Computed values

Compound; Symmetry; System; Functional; Remark; Result; experiment
As2O3 (arsenious oxide); Pnn2; -; HSE06+D3; -; formation energy per atom -1.2 eV atom⁻¹; As2O3 (phase not stated): formation enthalpy = -657 kJ/mol, or -1.36 eV/atom (298 K)
WRuIr2Pt; Cm; -; DFT-r2SCAN; -; "density ρ 19.75 g/cm^3; energy relative to competing phases 153 meV per atom; atomisation energy per atom 6.99 eV atom⁻¹; N(EF) 0.81 per eV per atom"; -
CoTcO3; R-3; -; DFT-r2SCAN; -; computed bandgap energy 0.9 eV; -
Ca1 La3 Mn2 Nb1 O12 Ti1; P1; -; r2SCAN+U; -; "maximum local moment m_max 4.18 Bohr magnetons; Js 0.00 T; ferromagnetic stabilization energy relative to the lowest competing magnetic order -5 meV per magnetic atom"; -
Ge2WSe7; C2/m; -; r2SCAN+rVV10; -; "density ρ 6.02 g/cm^3; energy relative to competing phases 176 meV per atom; atomisation energy per atom 3.73 eV atom⁻¹"; -
Cr2 Se5 Sn1; Cmc21; -; r2SCAN+U+rVV10; -; computed bandgap energy 0.4 eV; -
S5 Sb2 Si1; C2; -; r2SCAN+rVV10; -; computed bandgap energy 1.9 eV; -
BeO; Fdd2; -; DFT-r2SCAN; -; formation energy per atom -2.7 eV atom⁻¹; BeO (bromellite, P63mc): formation enthalpy = -145.7 kcal/mol
Mn2 Na1 P2; P-3m1; -; DFT-r2SCAN; -; incompressibility 47 GPa; -
Co1 N5 Ti2 Y2; C2/m; -; DFT-r2SCAN; -; formation energy per atom -1.4 eV atom⁻¹; -
Dy2 Ge2 Sc1; P4/mbm; compare: mixture; DFT (LDA); 4f moments left out; maximum local magnetic moment (LDA) 0.00 Bohr magnetons; -
Bi1 Nb1 O5 Sr1; Pnma; -; DFT-r2SCAN; -; volume 16 Å^3/atom; -
Ba1 Fe4 O7; P63/m; -; DFT-r2SCAN; -; "density ρ 4.99 g/cm^3; atomisation energy per atom 5.36 eV atom⁻¹"; -
Bi1 O4 Pt1; P1; -; r2SCAN+rVV10; -; "density ρ 10.25 g/cm^3; energy relative to competing phases 61 meV per atom; atomisation energy per atom 4.29 eV atom⁻¹; N(EF) 0.22 per eV per atom"; -
Mg2 O4 Ru1; P4122; -; DFT-r2SCAN; -; "maximum local moment m_max 1.22 Bohr magnetons; Js 0.00 T; ferromagnetic stabilization energy relative to the lowest competing magnetic order -3 meV per magnetic atom"; -
As2 Fe1 Ta1; Pnma; -; r2SCAN+rVV10; -; formation energy per atom -0.4 eV atom⁻¹; -